Computed values

Formula	Space group	Case	Method	Remark	Energy relative to the P4/mmm order with 100% unlike pairs [meV/atom]
Ga2ZnCuRh4	I4mm, tetragonal	-	SOGGA	doubtful: it includes the strain energy of another functional's geometry	15.77
Zn2Rh4TiMg	P4/mmm, tetragonal	P4/mmm order with 33% unlike pairs	HSE06 hybrid DFT	doubtful: it includes the strain energy of another functional's geometry	11.55